Computed values

an O vacancy with added H near the interface of amorphous Al2O3 on bixbyite In2O3(001), 5.2 Å into the amorphous Al2O3 from interface 1
functional: r²SCAN
remark: one site in one model; the defect moves or rebonds away from this site; a lower structure may be missing; the passivant doesn't stay bonded at the defect; includes a wider rearrangement of the stack; not checked against measurements
energy needed to detach the bound H as a free atom when E_F lies at the bixbyite In₂O₃ valence band maximum (VBM): 4.95 eV
binding energy with respect to free atomic hydrogen for a mid-gap Fermi level in bixbyite-type In₂O₃ (positive means favourable): 4.12 eV
E_bind(H) (isolated-atom reference, exothermic positive, E_F = E_CBM of bixbyite In₂O₃): 3.29 eV

hafnium substituting for zinc together with added hydrogen near the amorphous Al₂O₃/amorphous InGaZn₄O₇ interface, in the amorphous InGaZn₄O₇, 2.3 Å away from interface 1
functional: HSE
remark: one site in one model; its depth differs with its charge; not checked against measurements
energy required to remove the H atom to a free atom, with the Fermi level at the VBM of amorphous InGaZn₄O₇: 4.66 eV
binding energy of H relative to a free H atom (positive if bound), Fermi level at midgap of amorphous InGaZn₄O₇: 3.43 eV

C on O's site with added H near the interface of amorphous Al2O3 on amorphous In3GaZn2O8, 5.3 Å into the amorphous In3GaZn2O8 from interface 1
functional: HSE
remark: one site in one model; includes a wider rearrangement of the stack; the passivant doesn't stay bonded at the defect; an unsure charge correction; its depth differs with its charge; not checked against measurements
energy released on binding a free H atom, with the defect in charge state +5 both before and after: 5.81 eV

C replacing O, with added H, close to the interface of the a-SiO₂/a-InGaZnO₄ heterostructure, model no. 2, in the amorphous SiO₂, 1.7 Å away from interface 1
functional: r²SCAN
remark: one site in one model; includes a wider rearrangement of the stack; an unsure charge correction; the passivant doesn't stay bonded at the defect; not checked against measurements
energy released on binding a free H atom, with the defect in charge state +4 both before and after: 2.75 eV
energy released on binding a free H atom, with the defect in charge state +3 both before and after: 2.89 eV

C_Si–H complex near the SiO₂/4H-SiC(11-20) interface, 6.8 Å from interface 1, 4H-SiC side
functional: r²SCAN
remark: one site in one model; not checked against measurements
energy released on binding a free H atom, with the defect in charge state 0 both before and after: 1.78 eV
hydrogen binding energy referenced to the isolated atom (ε_F = E_VBM of 4H-SiC, positive if favorable): 2.86 eV
binding energy relative to an isolated H atom with the Fermi level at midgap of 4H-SiC (positive = bound): 1.78 eV
energy released on binding a free H atom with the Fermi level at the bottom of the 4H-SiC conduction band: 2.12 eV

V_O with added H near the a-La₂O₃/a-SiO₂ interface, in the amorphous SiO₂, 1.6 Å away from interface 1
functional: r²SCAN
remark: one site in one model; the defect moves or rebonds away from this site; the passivant doesn't stay bonded at the defect; an unsure charge correction; its depth differs with its charge; not checked against measurements
energy required to remove the H atom to a free atom, with the Fermi level at the VBM of amorphous La₂O₃: 5.22 eV
binding energy of H relative to a free H atom (positive if bound), Fermi level at midgap of amorphous La₂O₃: 3.36 eV

an O dangling bond (backed by one Al) with added H near the interface of amorphous Al2O3 on monolayer MoS2, 0.3 Å into the amorphous Al2O3 from interface 2
functional: r²SCAN+rVV10
remark: one site in one model; includes a wider rearrangement of the stack; a lower structure may be missing; a form with H as a separate proton is probably lower; not checked against measurements
binding energy relative to a free H atom, positive if bound, Fermi level at the valence-band top of 1L MoS₂: 3.47 eV

S on Si's site with added H near the interface of SiO2 on Si(001) (model 3), 3.7 Å into the Si from interface 1
functional: r²SCAN
remark: one site in one model; not checked against measurements
energy released on binding a free H atom, with the defect in charge state +1 both before and after: 2.91 eV
energy released on binding a free H atom, with the defect in charge state 0 both before and after: 2.53 eV
E_b vs. free H atom (E_F = E_V of Si, positive if bound): 2.91 eV
E_b vs. free H atom (E_F at Si midgap, positive if bound): 2.91 eV
binding energy referenced to a single H atom in vacuum (n-type limit with E_F at the Si CBM, positive for exothermic binding): 2.64 eV

an O vacancy with added H near the interface of HfO2 on Ge(001), 0.4 Å into the amorphous HfO2 from interface 1, the upper (001) face of Ge against HfO2
functional: HISS
remark: one site in one model; a nearby site is lower; a lower state of another sort isn't counted; includes a wider rearrangement of the stack; a lower structure may be missing; a broken-symmetry spin state; not checked against measurements
energy released on binding a free H atom, with the defect in charge state +2 both before and after: 4.06 eV

iron substituting for indium together with added hydrogen near the amorphous HfO₂/amorphous In₂O₃ interface, in the amorphous In₂O₃, 3.0 Å away from interface 1
functional: HSE
remark: one site in one model; includes a wider rearrangement of the stack; not checked against measurements
energy released on binding a free H atom, with the defect in charge state +4 both before and after: 6.08 eV
energy released on binding a free H atom, with the defect in charge state +3 both before and after: 4.49 eV
energy released on binding a free H atom, with the defect in charge state +2 both before and after: 4.20 eV
energy required to remove the H atom to a free atom, with the Fermi level at the VBM of amorphous In₂O₃: 5.68 eV
binding energy of H relative to a free H atom (positive if bound), Fermi level at midgap of amorphous In₂O₃: 4.66 eV

S substituting for Si, plus added H, near the interface of the HfO₂/SiO₂ stack on Si₀.₇₅Ge₀.₂₅(001) strained to Si, interface 1 (upper (001) face of Si₀.₇₅Ge₀.₂₅ under SiO₂), 2.5 Å into Si₀.₇₅Ge₀.₂₅
functional: r²SCAN
remark: one site in one model; not checked against measurements
energy released on binding a free H atom, with the defect in charge state 0 both before and after: 2.84 eV
E_b vs. free H atom (E_F = E_c of Si₀.₇₅Ge₀.₂₅, > 0 if bound): 2.84 eV

Ca on Ga's site with added H near the interface of Si3N4 on the polar faces of GaN, 3.0 Å inside GaN from interface 1, Si₃N₄/GaN on the (0001) Ga face
functional: HISS
remark: one site in one model; its depth differs with its charge; not checked against measurements
energy released on binding a free H atom, with the defect in charge state 0 both before and after: 4.79 eV
H binding energy E_b (free-atom reference, E_F at the GaN VBM, positive = bound): 4.79 eV
E_b vs. free H atom (E_F = E_v + E_g/2 in GaN, > 0 if bound): 3.77 eV
E_b vs. free H atom (E_F = E_c of GaN, > 0 if bound): 1.74 eV

a Ga dangling bond (backed by three N) with added H near the interface of SiO2 on GaN(1-100), 0.7 Å into the GaN from interface 2
functional: HISS
remark: one site in one model; a lower structure may be missing; a form with H as a separate proton is probably lower; not checked against measurements
energy released on binding a free H atom, with the defect in charge state 0 both before and after: 3.41 eV
H binding energy E_b (free-atom reference, E_F at the GaN VBM, positive = bound): 0.08 eV

V_O with added H near the a-HfO₂/a-SiO₂ interface, in the amorphous HfO₂, 2.0 Å away from interface 1
functional: HSE
remark: one site in one model; the defect moves or rebonds away from this site; a lower structure may be missing; not checked against measurements
binding energy of H relative to a free H atom (positive if bound), Fermi level at midgap of amorphous HfO₂: 2.21 eV

near-interfacial N_Si defect with H incorporated in Si₄O₅N₂-on-Si(001), located in Si, interface 1 at a distance of 7.3 Å
functional: HSE
remark: one site in one model; not checked against measurements
energy released on binding a free H atom, with the defect in charge state +1 both before and after: 2.44 eV

N on O's site with added H near the interface of amorphous Al2O3 on ZnO(11-20), located in ZnO, interface 1 at a distance of 2.3 Å
functional: HSE
remark: one site in one model; not checked against measurements
energy released on binding a free H atom, with the defect in charge state +2 both before and after: 3.39 eV
energy released on binding a free H atom, with the defect in charge state 0 both before and after: 4.10 eV
E_b vs. free H atom (E_F = E_v + E_g/2 in ZnO, > 0 if bound): 3.80 eV
E_b vs. free H atom (E_F = E_c of ZnO, > 0 if bound): 3.14 eV

H-decorated V_O near the interface between the (100) face of orthorhombic Hf₀.₅Zr₀.₅O₂ and amorphous SiO₂, in the amorphous SiO₂, 5.7 Å away from interface 1
functional: HSE
remark: one site in one model; includes a wider rearrangement of the stack; the passivant doesn't stay bonded at the defect; not checked against measurements
binding energy (positive if bound) relative to a free H atom (Fermi level at the VBM of orthorhombic Hf0.5Zr0.5O2): 4.12 eV

nitrogen substituting for oxygen together with added hydrogen near the amorphous Al₂O₃/amorphous InGaZnO₄ interface, in the amorphous InGaZnO₄, 6.5 Å away from interface 1
functional: HSE
remark: one site in one model; includes a wider rearrangement of the stack; an unsure charge correction; its depth differs with its charge; the passivant doesn't stay bonded at the defect; not checked against measurements
energy released on binding a free H atom, with the defect in charge state +5 both before and after: 2.55 eV
energy required to remove the H atom to a free atom, with the Fermi level at the VBM of amorphous InGaZnO₄: 4.82 eV
binding energy of H relative to a free H atom (positive if bound), Fermi level at midgap of amorphous InGaZnO₄: 3.51 eV

a Ga vacancy with added H near the interface of Al2O3 on GaN(0001), 3.4 Å into the GaN from interface 1, the Ga face, (0001), of GaN against Al2O3
functional: HISS
remark: one site in one model; the defect moves or rebonds away from this site; includes a wider rearrangement of the stack; an unsure charge correction; not checked against measurements
H binding energy E_b (free-atom reference, E_F at the GaN VBM, positive = bound): 4.75 eV

triply Si-backbonded Si dangling-bond defect with additional H close to where HfSiO₄ meets the (001) face of silicon, d = 0.7 Å into Si, interface 1: upper Si(001)/HfSiO₄
functional: HISS
remark: one site in one model; a lower structure may be missing; the same calculation in HSE06 missed its lab check
energy released on binding a free H atom, with the defect in charge state 0 both before and after: 3.48 eV
E_b vs. free H atom (E_F = E_V of Si, positive if bound): 3.24 eV
E_b vs. free H atom (E_F at Si midgap, positive if bound): 3.48 eV
binding energy referenced to a single H atom in vacuum (n-type limit with E_F at the Si CBM, positive for exothermic binding): 3.37 eV

a Si vacancy with added H near the interface of Si2N2O on Si(001), 3.5 Å into the Si from interface 1
functional: r²SCAN
remark: one site in one model; a broken-symmetry spin state; not checked against measurements
energy released on binding a free H atom, with the defect in charge state +1 both before and after: 3.29 eV
energy released on binding a free H atom, with the defect in charge state 0 both before and after: 3.28 eV
E_b vs. free H atom (E_F = E_V of Si, positive if bound): 3.28 eV
E_b vs. free H atom (E_F at Si midgap, positive if bound): 3.28 eV

B on Si's site with added H near the interface of pseudomorphic Si0.75Ge0.25 on Si(001), located in Si₀.₇₅Ge₀.₂₅, interface 1 at a distance of 7.6 Å
functional: HSE
remark: one site in one model; the passivant doesn't stay bonded at the defect; not checked against measurements
energy released on binding a free H atom, with the defect in charge state -1 both before and after: 0.33 eV

V_O with added H near the a-Al₂O₃/a-SiO₂ interface, in the amorphous Al₂O₃, 2.6 Å away from interface 1
functional: HISS
remark: one site in one model; includes a wider rearrangement of the stack; an unsure charge correction; not checked against measurements
energy released on binding a free H atom, with the defect in charge state -1 both before and after: 3.84 eV
binding energy E_b referenced to an isolated H atom, positive for a bound state, for the Fermi level at the conduction band minimum of amorphous Al₂O₃: 2.71 eV

an O vacancy with added H near the interface of amorphous ZrO2 on amorphous SiO2, 0.3 Å into the amorphous ZrO2 from interface 1
functional: HSE
remark: one site in one model; includes a wider rearrangement of the stack; its depth differs with its charge; not checked against measurements
energy released on binding a free H atom, with the defect in charge state -1 both before and after: 3.23 eV
binding energy E_b referenced to an isolated H atom, positive for a bound state, for the Fermi level at the conduction band minimum of amorphous ZrO₂: 2.93 eV

O on N's site with added H near the interface of Al2SiO5 on GaN(0001), 4.1 Å inside GaN from interface 1, Al₂SiO₅/GaN on the (0001) Ga face
functional: HISS
remark: one site in one model; not checked against measurements
energy released on binding a free H atom, with the defect in charge state +1 both before and after: -0.44 eV
E_b vs. free H atom (E_F = E_c of GaN, > 0 if bound): 1.93 eV

an N vacancy with added H near the interface of Al2O3 on Al0.25Ga0.75N(0001), 1.5 Å into the Al0.25Ga0.75N from interface 1, the Ga face, (0001), of Al0.25Ga0.75N against Al2O3
functional: HISS
remark: one site in one model; the defect moves or rebonds away from this site; includes a wider rearrangement of the stack; an unsure charge correction; the passivant doesn't stay bonded at the defect; its depth differs with its charge; not checked against measurements
energy released on binding a free H atom, with the defect in charge state +3 both before and after: 0.38 eV
energy released on binding a free H atom, with the defect in charge state +2 both before and after: 2.09 eV
H binding energy E_b (free-atom reference, E_F at the Al₀.₂₅Ga₀.₇₅N VBM, positive = bound): 3.70 eV
E_b vs. free H atom (E_F = E_v + E_g/2 in Al₀.₂₅Ga₀.₇₅N, > 0 if bound): 1.40 eV

an N dangling bond (backed by two Si) with added H near the interface of Si3N4 on the polar faces of Al0.25Ga0.75N, 3.3 Å into the amorphous Si3N4 from interface 1, the metal face, (0001), of Al0.25Ga0.75N against Si3N4
functional: HSE
remark: one site in one model; the defect moves or rebonds away from this site; a lower structure may be missing; not checked against measurements
E_b vs. free H atom (E_F = E_v + E_g/2 in Al₀.₂₅Ga₀.₇₅N, > 0 if bound): 3.84 eV
E_b vs. free H atom (E_F = E_c of Al₀.₂₅Ga₀.₇₅N, > 0 if bound): 1.98 eV

V_O with added H near the a-HfO₂/a-Al₂O₃ interface, in the amorphous Al₂O₃, 0.9 Å away from interface 1
functional: HISS
remark: one site in one model; a lower structure may be missing; the passivant doesn't stay bonded at the defect; a nearby site is lower; a lower state of another sort isn't counted; includes a wider rearrangement of the stack; its depth differs with its charge; not checked against measurements
energy required to remove the H atom to a free atom, with the Fermi level at the VBM of amorphous HfO₂: 5.59 eV

As vacancy with extra H near the In-terminated InAs(001)/Al₂O₃ interface, 2.0 Å into the InAs from interface 1, its upper cation-terminated (001) face against Al₂O₃
functional: r²SCAN
remark: one site in one model; includes a wider rearrangement of the stack; the passivant doesn't stay bonded at the defect; its depth differs with its charge; not checked against measurements
energy released on binding a free H atom, with the defect in charge state -2 both before and after: 3.99 eV

V_O with added H near the a-ZrO₂/a-Al₂O₃ interface, in the amorphous Al₂O₃, 0.1 Å away from interface 1
functional: r²SCAN
remark: one site in one model; not checked against measurements
energy released on binding a free H atom, with the defect in charge state -1 both before and after: 3.29 eV

an O vacancy with added H near the interface of amorphous HfO2 on amorphous InGaZn4O7, 0.6 Å into the amorphous InGaZn4O7 from interface 1
functional: HSE
remark: one site in one model; the defect moves or rebonds away from this site; a lower state of another sort isn't counted; a lower structure may be missing; the passivant doesn't stay bonded at the defect; includes a wider rearrangement of the stack; its depth differs with its charge; not checked against measurements
energy released on binding a free H atom, with the defect in charge state +2 both before and after: 1.09 eV

SiO₂/Si₀.₅Ge₀.₅(001) strained to Si, Si dangling bond (backed by two Si and one Ge, a centre of the Pb family) with added H near the interface, located in Si₀.₅Ge₀.₅, interface 1 at a distance of 0.9 Å
functional: r²SCAN
remark: one site in one model; a lower structure may be missing; the same calculation in HSE06 missed its lab check
energy released on binding a free H atom, with the defect in charge state 0 both before and after: 3.42 eV
H binding energy E_b (free-atom reference, E_F at the Si₀.₅Ge₀.₅ VBM, positive = bound): 3.42 eV
E_b vs. free H atom (E_F = E_v + E_g/2 in Si₀.₅Ge₀.₅, > 0 if bound): 3.31 eV
E_b vs. free H atom (E_F = E_c of Si₀.₅Ge₀.₅, > 0 if bound): 3.10 eV